Calculations on an unsupported (100) nanosheet comprising 6 cationic layers of orthorhombic Pbcn-HfO2 (1 adsorbed H2O per face per 30 Å² surface unit cell, indices based on a 4.9 × 5.7 × 5.2 Å unit cell) with LDA on r2SCAN+rVV10 geometries (remark: the same calculation in r2SCAN+rVV10 missed its lab check) yield a γ_surf (mean of both faces, relative to the crystal and free H2O at 0 K) of 0.84 J m-2 and an average adsorption energy E_ads per H2O molecule, referenced to the clean slab (negative if favourable) of -2.379 eV. With one-shot HSE06 on r2SCAN+rVV10 orbitals and geometries, we obtain for an m-Hf0.5Zr0.5O2 (100) slab in vacuum (P21/c, 6 cation layers) (alternating planes of hafnium and zirconium, uptake of 1 HCl per 27 Å² cell on each face) (remark: not checked against measurements) a γ_surf (mean of both faces, relative to the crystal and free HCl at 0 K) of 0.65 J m-2, an E − E_ref (ref.: bulk monoclinic P21/c with isolated HCl at 0 K) of 186.0 meV per cation and an average adsorption energy E_ads per HCl molecule, referenced to the clean slab (negative if favourable) of -1.826 eV. With one-shot HSE06 on r2SCAN+rVV10 orbitals and geometries, we obtain for an unsupported (211) nanosheet comprising 4 cationic layers of antipolar Pbca-ZrO2 (indices in the a, b, c = 10.1, 5.3, 5.1 Å setting, adsorbate-free) (remark: not checked against measurements) a γ_surf (mean of both faces) of 1.15 J m-2, an E_rel (reference: bulk monoclinic P21/c) of 461.8 meV per cation and a ΔE_bulk of the parent phase relative to the m-phase (P21/c) of 54.5 meV per cation.